Computed values

PBEsol gives rhombohedral Nb8Ru3IrCo12 (R-3m) (remark: doubtful: the cell and its end members may not have kept one structure) an E_mix (ref. Nb2IrCo3 and Nb2RuCo3, both R-3m) of 0.679 meV per atom.